Simulation summary

Ga4N2PAs (space group Cm) was studied in r²SCAN, where its formation enthalpy equals -0.22 eV atom⁻¹.
Within PBEsol+DMFT, the Mo2Nb (10-10) surface (space group P-3m1) (slab thickness = 3.9 Å) is found to have a largest persistent d-electron local moment in the paramagnet of 0.178 μB, a largest instantaneous d-shell moment m_inst of 1.792 μB and a m*/m_band of 1.148.
BaI4 (space group P-1) was studied in HSE06, where its calculated band gap equals 2.45 eV.
the SnTi2N (11-20) surface (space group R3m) (slab thickness = 6.1 Å) was studied in GGA-PBEsol, where its WF equals 3.71 eV.
Within r²SCAN, the Ba5P4 (0 0 1) surface (space group Cmce) (slab thickness = 4.2 Å) is found to have a γ_surf of 0.51 J m-2.
Nb incorporated on the vanadium sublattice (Nb_V) in CoIr2V (space group P4/mmm) (substituted fraction x = 1/8) was studied in GGA-PBEsol, where its electronic DOS in a window of about ±0.4 eV centered on the Fermi energy equals 0.699 states/eV per atom.
A neutral Zn-on-Mg antisite in MgHfCuZn (space group F-43m) (32-atom cell) was studied in GGA-PBEsol, where its electronic DOS in a window of about ±0.4 eV centered on the Fermi energy equals 0.353 states/eV per atom.
Within HSE06, U3Pd2PtIn3 (space group P-6) is found to have a calculated band gap of 0.00 eV.
the In4Pd5Hf (1 1 0) surface (space group P4/mmm) (slab thickness = 9.4 Å) was studied in HSE12s, where its calculated band gap equals 0.00 eV.
Within GGA-PBEsol, PtFeMn6 (space group P4/mmm) (remark: doubtful: the cells may be in different spin or electronic states, so their differences needn't come from the stated change) is found to have an electronic DOS in a window of about ±0.4 eV centered on the Fermi energy of 1.010 states/eV per atom, a spin polarization around the Fermi energy of 4.87 % and a highest spin magnetic moment among all atomic sites of 2.556 μB.
Ni2TiHf2 (space group Immm) was studied in r²SCAN, where its V/N equals 16.4 Å³ per atom.
Within r²SCAN, WMo3Zr2O16 (space group P1) (remark: doubtful) is found to have a reciprocal of the direction-averaged inverse hole effective mass of 2.270 m_e.
the BiTlNaRb (11-20) surface (space group R3m) (slab thickness = 7.9 Å) was studied in r²SCAN, where its γ_surf equals 0.26 J m-2.
Within WC, In3PdSc4 (space group P4/mmm) is found to have an electronic DOS in a window of about ±0.4 eV centered on the Fermi energy of 0.776 states/eV per atom.
Neutral In on the Pt site (In_Pt) (8-fold site) in In6Pt4Ba (space group P-6m2) (33-atom supercell) was studied in GGA-PBEsol, where its electronic DOS in a window of about ±0.4 eV centered on the Fermi energy equals 0.353 states/eV per atom.
Within r²SCAN, a (100) film of La5Ir2Zn5 (about 12 Å thick (on the ordered crystal's own axes)) is found to have a calculated band gap of 0.00 eV.
Within vdW-DF-cx, the GaCsH4 (1 0 0) surface (space group Pnma) (slab thickness = 14.8 Å) is found to have an electron affinity of 0.93 eV.
Within PET-OMAD-S (machine-learned potential), neutral Bi on the Se site (Bi_Se) (site 1 of 2) in BiSc4Se3 (space group Pmmm) (32-atom simulation cell, with respect to the elemental phases) is found to have an E_form of 2.36 eV.
Within SevenNet-0 (machine-learned potential), Li incorporated on the Pb sublattice (Li_Pb) in BiPbO2F (space group P2_1/m) (substituted fraction x = 1/6) is found to have a substitution energy E_sub of -0.68 eV.
Within HSE06, Si incorporated on the Al sublattice (Si_Al) in Al3Ti4 (space group Cmmm) (substituted fraction x = 1/12) is found to have an electronic DOS in a window of about ±0.4 eV centered on the Fermi energy of 0.433 states/eV per atom.
Within BEEF-vdW, Zr incorporated on the Hf sublattice (Zr_Hf) in Al3Pd4Hf (space group R-3m) (substituted fraction x = 1/4) is found to have a substitution energy E_sub of 0.05 eV.
AlHf2Si2 (space group Immm) was studied in r²SCAN, where its unit-cell edge length a equals 3.842 Å, its unit cell dimension b equals 5.566 Å and its unit-cell parameter c equals 7.756 Å.
Pb incorporated on the Ga sublattice (Pb_Ga) in Sr3Ga3Ge2TaO14 (space group P321) (substituted fraction x = 1/6) was studied in rMS-RPBEl, where its total spin moment ms of the cell equals 0.999 μB and its highest spin magnetic moment among all atomic sites equals 0.260 μB.
A slab cut parallel to the (110) plane of CuTiHf (around 11 angstroms thick, outermost copper swapped out for palladium) was studied in HSE06, where its magnetic moment equals 0.24 Bohr magnetons per atom.